BEEF-vdW run on LaPdP (space group I4_1md, no. 109) (remark: without LO-TO splitting) finished: top optical phonon = 296 cm-1